r²SCAN predicts that Zr6GeSi (space group P-6m2) has an atomic volume of 20 A^3/atom.
GGA-PBEsol gives TaGa2O4 (space group Imma) a formation energy from the elements of -1.8 eV/atom.
GGA-PBEsol gives Hf4InC2Bi (space group P-6m2) an electronic density of states near the Fermi level (within about 0.2 eV) of 0.292 states/eV per atom.
GGA-PBEsol gives CaCu3O4 (space group Pm-3n) an atomic volume of 11 A^3/atom.
MACE-MPA-0 (machine-learned potential) predicts that YCu2Sn2 (space group P4/nmm) (+2% (001) biaxial strain) has an E_strain of 4.181 meV per atom and a mean in-plane stress (negative in compression) of 1.564 GPa.
LDA gives HfSnS2Te2 (space group P-3m1) an electronic density of states near the Fermi level (within about 0.2 eV) of 0.206 states/eV per atom.
HSE gives LiCuZnHfS4 (space group P222) (+2% uniaxial strain along [010]) a calculated smallest direct gap of 2.712 eV, a hole eff. mass (directional harmonic avg.) of 1.377 m_e, an E_strain of 0.832 meV per atom and a σ (uniaxial, tension positive) of 0.714 GPa.
TPSS predicts that Pb2ScBiO6 (space group Fm-3m) has a calculated smallest direct gap of 1.995 eV.
OFR2 predicts that Hf3AuN (space group Pm-3m) (+2% (110) biaxial strain) has an electronic density of states near the Fermi level (within about 0.2 eV) of 0.555 states/eV per atom, an E_strain of 11.70 meV per atom and a mean in-plane stress (negative in compression) of 5.785 GPa.
r²SCAN gives Pd4AgAuSn2 (space group P4/nmm) a formation energy from the elements of -0.4 eV/atom.
HSE06+D3(BJ) gives 1T-TiS2 a calculated energy band gap of 0.4 eV. In the lab, it shows a band gap of 0.2 eV (approximate, degenerate semiconductor).
PET-MAD-S 1.6 (machine-learned potential) predicts that Ba2Cu4Sn3Bi (space group P-4m2) (-2% biaxial strain in the (100) plane) has an atomic volume of 24 A^3/atom.
HSE predicts that SrAu2GeS4 (space group I222) has an E_onset (α = 10 μm⁻¹) of 2.954 eV, a spectral reflectance at 589 nm of 24.26 %, a refractive index n (λ = 589 nm) of 2.941, a 589 nm extinction coefficient of 0.021, a refractive index n (λ = 193 nm) of 2.358 and a 193 nm extinction coefficient of 1.734.
SevenNet-l3i5 (machine-learned potential) gives MoRu5 (space group Cmmm) a formation energy from the elements of 0.0 eV/atom.
r²SCAN predicts that NbPd3Au5 (space group Imm2) has a formation energy from the elements of -0.2 eV/atom.
r²SCAN gives MoPtGa (space group Cmmm) an electronic density of states near the Fermi level (within about 0.2 eV) of 0.527 states/eV per atom.